Simulation summary

r²SCAN gives rhombohedral Y4O4(O2)F2 [R-3m] a mean atomic volume of 13.4 Å³ per atom.
r²SCAN+rVV10 gives monoclinic Ba2BiI [C2/c] an E_f of -1.59 eV atom⁻¹.
r²SCAN gives orthorhombic perrhenic anhydride [P212121] a calculated bandgap of 3.24 eV.
r²SCAN+rVV10 gives rhombohedral ZnNiF6 [R-3] an E_f of -2.09 eV atom⁻¹.
r²SCAN gives orthorhombic VNiB3 [Pmma] a G-modulus of 187 GPa and a tensile modulus of 461 GPa.
HSE gives AgAl3As2S2 [P-4m2] a calculated bandgap of 2.28 eV.
HSE gives LuScN2 [R-3m] a calculated bandgap of 0.84 eV.
r²SCAN+rVV10 predicts that Sr3Bi4O9 [P1] has a mean atomic volume of 18.4 Å³ per atom.
r²SCAN predicts that the (01-12) surface plane of trigonal CsY2Si2Te2 [P-3m1] has a work function φ of 3.34 eV.
HSE06+D3 gives AgBe2GaTe4 [I-4] a calculated bandgap of 1.61 eV.
r²SCAN gives triclinic KPbBiTeO6 [P1] a net spin moment of 0.00 μB per atom.
r²SCAN gives tetragonal ordered AlAs0.75P0.25 [I-42m] a ρ of 3.40 g/cm3, a signed distance to the hull of all other phases (positive above) of 3 meV per atom and a cohesive energy (E_coh) of 3.95 eV atom⁻¹.
r²SCAN predicts that monoclinic Na2ZnSnO4 [Pc] has an E_f of -1.74 eV atom⁻¹.
HSE06 with spin-orbit coupling where it matters, at 300 K gives ZnBe3Se4 [Pmm2] a HSE06 hole DOS mass of 0.61 m_0.
r²SCAN+rVV10 predicts that tetragonal Tl2Ag2TiTe4 [P42/mcm] has an E_f of -0.42 eV atom⁻¹.
r²SCAN predicts that tetragonal KMg4P3 [P4/mmm] has a mean atomic volume of 23.8 Å³ per atom.